Simulation summary

compound  symmetry  system  method  result
Hf2V2Si3Ge  Pm  +2.4% biaxial strain in the (001) plane, other dimensions held  r²SCAN  density of states within about 0.2 eV of the Fermi level 0.547 states/eV per atom; mean in-plane stress, positive in tension 8.142 GPa
NaMoS3  Pm-3m, #221  at p = 3 GPa  PBE  density of states within about 0.2 eV of the Fermi level 0.548 states/eV per atom
layered perovskite Sr2RuO4  I4/mmm  +2% biaxial strain in the (100) plane  PBE  density of states within about 0.2 eV of the Fermi level 0.482 states/eV per atom; spin polarisation near the Fermi level 5.72 %; energy relative to the unstrained cell 6.611 meV/atom; mean in-plane stress, positive in tension 3.798 GPa
Ni3GeSi  Cmcm  +4.5% shear strain between [001] and [100]  PBE  density of states within about 0.2 eV of the Fermi level 0.408 states/eV per atom
trigonal HfMoN$_2$  P$\bar{3}$m1  -3% biaxial (10$\bar{1}$0) strain at constant perpendicular cell length  PW91  density of states within about 0.2 eV of the Fermi level 0.284 states/eV per atom
tetragonal BCTa$_4$  I422  shear strain of +2.25% between the [001] and [100] directions  LAK  density of states within about 0.2 eV of the Fermi level 0.413 states/eV per atom
cubic CoFe$_7$  Im$\bar{3}$m  (001) biaxial strain, ε = +1%  r²SCAN  density of states within about 0.2 eV of the Fermi level 0.651 states/eV per atom; spin polarisation near the Fermi level -61.76 %; largest spin moment on one atom 2.739 μB; energy relative to the unstrained cell 0.915 meV/atom; mean in-plane stress, positive in tension 1.566 GPa
tetragonal NiSi$_2$  I4/mcm  (001) biaxial strain, ε = +1.6%  PBEsol  density of states within about 0.2 eV of the Fermi level 0.328 states/eV per atom; energy relative to the unstrained cell 7.269 meV/atom; mean in-plane stress, positive in tension 5.836 GPa
Mg4N  Pm-3m  -  PBE  density of states within about 0.2 eV of the Fermi level 0.376 states/eV per atom; shear modulus (Hill average) 38.86 GPa; Young's modulus (Hill average) 96.50 GPa; elastic constant C11 95.20 GPa; elastic constant C12 45.80 GPa; elastic constant C44 52.65 GPa
rhombohedral ordered Hf$_{0.2}$Zr$_{0.4}$Ti$_{0.4}$N  R$\bar{3}$m  +2% axial strain in the [0001] direction  LDA (VWN)  density of states within about 0.2 eV of the Fermi level 0.362 states/eV per atom
LaB2  P6/mmm  +3% biaxial strain in the (11-20) plane, other dimensions held  PBEsol  density of states within about 0.2 eV of the Fermi level 0.621 states/eV per atom; mean Fermi velocity 5.043 10⁵ m/s; mean in-plane stress, positive in tension 7.161 GPa
trigonal Al$_2$CNTi$_4$  P$\bar{3}$m1  (0001) biaxial strain, ε = -1%  r2SCAN+rVV10  density of states within about 0.2 eV of the Fermi level 0.419 states/eV per atom
trigonal ordered Zr$_{0.5}$Ti$_{0.5}$N  P$\bar{3}$m1  at the lattice parameters of ZrMoN$_2$  optB86b-vdW  density of states within about 0.2 eV of the Fermi level 0.547 states/eV per atom
rhombohedral HgP$_2$Ru  R3m  6 GPa  r²SCAN  density of states within about 0.2 eV of the Fermi level 0.702 states/eV per atom; mean Fermi velocity 4.198 10⁵ m/s
anti-CdI2-type OTi$_2$  -  (0001) biaxial strain, ε = +1.5%  LDA  density of states within about 0.2 eV of the Fermi level 0.355 states/eV per atom; energy relative to the unstrained cell 5.893 meV/atom; mean in-plane stress, positive in tension 5.309 GPa
trigonal CGeSi$_2$  P3m1  -  LDA+SOC  density of states within about 0.2 eV of the Fermi level 0.247 states/eV per atom